Computed values

compound; symmetry; case; method; result
YAG (Y3Al5O12); Ia-3d; Y vacancy hopping, ion charge: 3, path: the easiest; HSE06 on a learned potential's paths; migration energy barrier 2.87 eV
CsBF4; Pnma; K(Cs) center, under the most favorable growth conditions for the defect; r2SCAN with HSE06 band edges; defect formation energy at mid-gap 0.22 eV